Computed values

trigonal ordered In<sub>0.75</sub>Ga<sub>0.25</sub>P<sub>0.25</sub>As<sub>0.75</sub> (space group P3m1, no. 156); LDA (remark: doubtful: it includes the strain energy of another functional's geometry); formation energy: -0.20 eV atom⁻¹
Nb2MoCN2 (space group P3m1), neutral N-on-C antisite, 24-atom cell; WC; N(E) within ~0.4 eV of E<sub>F</sub>: 0.186 states/eV per atom
orthorhombic Sc<sub>2</sub>Se<sub>2</sub>Te (space group Immm, no. 71); QSGW; calculated VBM–CBM gap: 1.63 eV
rhombohedral Ta<sub>3</sub>W (space group R-3m, no. 166), neutral missing W atom, W-rich case, periodic cell with 32 atoms; r2SCAN+SOC (remark: doubtful: it includes the strain energy of another functional's geometry); formation enthalpy: 4.01 eV
tetragonal PtNi<sub>3</sub>Al<sub>4</sub> (space group I4/mmm, no. 139), neutral missing Pt atom, 32 atoms/cell; r2SCAN+rVV10; N(E) within ~0.4 eV of E<sub>F</sub>: 0.421 states/eV per atom
rhombohedral Sr<sub>3</sub>TaNbO<sub>8</sub> (space group R3m, no. 160); HSE06 (remark: doubtful: two programs disagree under PBEsol); imaginary part of the refractive index at 193 nm: 0.035
trigonal ordered Mg<sub>0.5</sub>Zn<sub>0.5</sub>MoN<sub>2</sub> (space group P-3m1, no. 164), neutral missing N atom (next to 3 Mg and 3 Mo), 32 atoms per supercell, pure elements as reference; BLYP (remark: doubtful: it includes the strain energy of another functional's geometry); formation enthalpy: 3.51 eV
tetragonal PuNi<sub>2</sub>Si<sub>2</sub> (space group I4/mmm, no. 139), neutral missing Ni atom, 40 atoms per supercell, pure elements as reference; MACE-MPA-0 (machine-learned potential); formation enthalpy: 1.65 eV